Calculated properties

| Crystal | Symmetry | System | Functional | V/N [Å³/atom] |
|---|---|---|---|---|
| PbBaCl4 | P4/mmm | - | GAM | 32 |
| Ag5Sc | C2/m | - | hybrid DFT (HSE06) | 18 |
| MgGaAlS3Se | Cc | - | SOGGA | 22 |
| SnCo2Ni5 | I4/mmm | - | SevenNet-0 (machine-learned potential) | 12 |
| CoRh3Cu4Al8 | Imm2 | -0.75% biaxial strain in the (001) plane | PET-OMat-S (machine-learned potential) | 13 |
| Pd4ZrV2Ge2Si2 | Immm | - | PET-OMat-S (machine-learned potential) | 16 |
| W3MoS7Te | P3m1 | - | rVV10 | 19 |
| AgPd2Fe | P4/mmm | - | DFT (LDA) | 14 |
| Ta8Ge | I4/mmm | - | DFT (r2SCAN) | 18 |
| Cd3Mg2SeTe4 | Cm | - | PET-MAD-S 1.6 (machine-learned potential) | 33 |
| In8As3Sb5 | C222 | -2.4% uniaxial strain along [100] | PET-OMat-S (machine-learned potential) | 26 |
| Hf2LiCl6 | P-31m | under an applied pressure of 1 GPa | DFT-PBEsol | 20 |